Within r2SCAN, the PtSeTe (010) surface (P21/m, #11) (3.9 Å film) is found to have a WF of 4.34 eV.

the CuHfTi (110) surface (P4/nmm, #129) (8.6 Å film) was studied in r2SCAN+rVV10, where its WF equals 4.11 eV.

Within HSE12, the Ir4Nb3Zn (110) surface (P4/mmm, #123) (10.1 Å film) is found to have a WF of 4.51 eV.

Within MS-PBEl, the AlLiMoOs (110) surface (F-43m, #216) (10.6 Å film) is found to have a WF of 3.99 eV.

Within HSE06, the (100) surface of HfNb2B4 (Immm) (7.9 Å film) is found to have a WF of 4.05 eV.

the CCoZr (10-10) surface (P-62m, #189) (5.1 Å film) was studied in HSE12s (remark: doubtful), where its WF equals 3.05 eV.

Within HSEsol, the Al5CoNi2Ru2 (110) surface (P4mm, #99) (4.2 Å film) is found to have a WF of 4.85 eV.

The (110) surface of MnAu2Zn (Fm-3m) (6.6 Å film) was studied in optPBE-vdW, where its WF equals 4.72 eV.